compound; symmetry; case; theory; result; measured
In2Te; C2/m; -; DFT-LDA; density of electronic states g(E) within roughly 0.2 eV on either side of the Fermi level 0.239 states/eV per atom; -
Hf2CrRh; P4/mmm; (110) surface, 6.8 Å film; HISS; "density of electronic states g(E) within roughly 0.2 eV on either side of the Fermi level 0.480 states/eV per atom; spin polarization around the Fermi energy -36.81 %; maximum spin magnetic moment on a single atom 3.903 μ_B"; -
cesium dibromoiodide (CsIBr2); R-3m; (11-20) slab, t_film = 12.8 Å; WC; computed minimum direct energy gap 2.061 eV; -
strontium hafnium tin oxide Sr2HfSnO6; P2_1/c; Sc-on-Hf substitution (Sc_Hf), 1 out of 4; r2SCAN+rVV10; "total spin moment per cell 0.953 μ_B; maximum spin magnetic moment on a single atom 0.096 μ_B"; -
ordered Ga0.75Al0.25As; P2_1; -; HSEsol; "computed largest E_g near the Fermi energy 0.241 eV; computed energy of the lowest unoccupied state relative to the highest occupied state 0.241 eV"; Ga0.75Al0.25As (alloy, F-43m): band gap = 1.81 eV (film, 300 K, direct, reflectivity)
intermetallic TaNbCrRu; P4mm; -; MACE-MPA-0 (machine-learned potential); bulk modulus K 250 GPa; -
intermetallic Ni3InBi(11-20) surface; P-6m2; t_film = 6.4 Å; DFT-LDA; density of electronic states g(E) within roughly 0.2 eV on either side of the Fermi level 0.890 states/eV per atom; -
gallium aluminum carbide GaAl2C; P6_3/mmc; (10-10) slab, t_film = 10.6 Å; HSE; workfunction 4.11 eV; -